crystal, symmetry, theory, remark, result, measured
AgIn, R-3m, DFT (r2SCAN), -, ΔEf 0.01 eV per atom, -
Ni2P3S, P-1, DFT (r2SCAN), -, electronic dielectric permittivity εel (r2SCAN meta-GGA) 18.12, -
Ba2HfZrO6, P4/mmm, DFT (r2SCAN), without LO-TO splitting, highest optical phonon frequency at Γ 777 cm^-1, -
Mg2ZnAsP, P2/m, DFT (r2SCAN), -, ΔEf -0.61 eV per atom, -
Sc4Se3S, R-3m, DFT (r2SCAN), -, density ρ 4.72 g/cc; decomposition energy (negative if stable) 41 meV atom⁻¹; cohesive energy per atom 5.22 eV per atom; density of states at the Fermi level 0.55 per eV per atom, -
SiO2, I4/m, r²SCAN+rVV10, -, density ρ 2.27 g/cc; decomposition energy (negative if stable) 30 meV atom⁻¹; cohesive energy per atom 6.53 eV per atom, "SiO2 (phase not stated): density = 2.65 g/cm³ (crystalline); SiO2 (quartz, P3121): cohesive energy = 434 kcal/mol"
ZrICl, P3m1, PBE+D3, -, calculated electronic band gap 0.00 eV, -
PdCdSb, F-43m, DFT (r2SCAN), -, solar absorptivity of a planar surface 41 %; plasmonic quality factor −ε1/ε2 at 633 nm 0.00; reflectivity at 633 nm 41 %; visible light transmittance of a film 10 nm thick 32 %, -